PBEsol on HSE06 geometries gives Li replacing Al (Li$_{\mathrm{Al}}$) in AlN (charge 0, spin 1, about Cs symmetry, nucleus: N with 3 Al at 1.83 to 1.86 Å and 1 Li at 1.90 Å, 3.32 Å from the atom with the most spin, mean of 2 alike) an isotropic hyperfine parameter A$_{iso}$ of ¹⁴N of 2.44 MHz, a dipolar hyperfine coupling T of ¹⁴N (A∥ = A$_{iso}$ + 2T) of 3.24 MHz, an e²Qq/h (¹⁴N) of -0.64 MHz and a Voronoi atomic spin population ρ of 0.152 electrons.